{"compound": "ScWN3", "space_group": "R3c", "method": "hybrid DFT (HSE06)", "calculated band gap [eV]": 2.45}
{"compound": "Bi1 Cl1 O2 Zn1", "space_group": "P4mm", "method": "HSE06+D3", "calculated band gap [eV]": 3.37}
{"compound": "Lu2 Mg1 O6 Ti1", "space_group": "P21/c", "method": "hybrid DFT (HSE06)", "calculated band gap [eV]": 3.56}
{"compound": "LT-TiPtGe", "method": "PBE0", "calculated band gap [eV]": 2.35}
{"compound": "RbNaY2Te4", "space_group": "R-3m", "method": "hybrid DFT (HSE06)", "calculated band gap [eV]": 1.98}
{"compound": "In1 Te2 Y1", "space_group": "R3m", "method": "hybrid DFT (HSE06)", "calculated band gap [eV]": 0.32}
{"compound": "Cu2 O2 Sr1", "space_group": "I4/mmm", "method": "DFT (r2SCAN)", "calculated band gap [eV]": 1.67, "lab value": "Cu2 O2 Sr1 (phase not stated): band gap 3.3 eV (approximate, p-type)"}
{"compound": "matlockite-type BaClF", "space_group": "P4/nmm", "method": "hybrid DFT (HSE06)", "calculated band gap [eV]": 6.83}
{"compound": "B6 Fe2 Pr1", "space_group": "Pmma", "method": "DFT-PBE", "remark": "4f levels left out", "calculated band gap [eV]": 0.00}
{"compound": "H2 O2", "space_group": "P41212", "method": "r2SCAN+rVV10", "calculated band gap [eV]": 5.41}
{"compound": "F4 Lu2 O2 Sr1", "space_group": "Aea2", "method": "hybrid DFT (HSE06)", "calculated band gap [eV]": 6.48}
{"compound": "CaCdF4", "space_group": "P4/mmm", "method": "hybrid DFT (HSE06)", "calculated band gap [eV]": 6.38}
{"compound": "Be1 Li1 N1", "space_group": "P-6m2", "method": "hybrid DFT (HSE06)", "calculated band gap [eV]": 2.29}
{"compound": "Ba4 Bi2 O10 Pb1", "space_group": "I4/mmm", "method": "DFT (r2SCAN)", "calculated band gap [eV]": 0.00}
{"compound": "Cs2Se", "space_group": "P4/nmm", "method": "r2SCAN+rVV10", "calculated band gap [eV]": 2.38}
{"compound": "Bi1 Rh1 Sc1", "space_group": "Pnma", "method": "hybrid DFT (HSE06)", "calculated band gap [eV]": 0.00}